collision-limit rate theory on ωB97M-V//ωB97X-D3(BJ) predicts that the homogeneous gas reaction in which TiF4 and AlH(CH3)2 swap ligands to yield TiHF3 and Al(CH3)2F (remark: not checked against measurements; no saddle was found, and the real rate may be far lower) has a log10 of an upper bound on the rate constant in cm³ molecule⁻¹ s⁻¹ (100 °C, high-pressure limit) of -9.5, a log10 of an upper bound on the rate constant in cm³ molecule⁻¹ s⁻¹ (200 °C, high-pressure limit) of -9.4, a log10 of an upper bound on the rate constant in cm³ molecule⁻¹ s⁻¹ (300 °C, high-pressure limit) of -9.4 and a log10 of an upper bound on the rate constant in cm³ molecule⁻¹ s⁻¹ (400 °C, high-pressure limit) of -9.4.

RPBE//rev-vdW-DF2 predicts that the fragmentation of adsorbed CHC(CH)NCH into CHCCH and HCN adspecies on Si-terminated CoSi2(111) has an activation barrier from the adsorbed reactant of 1.08 eV.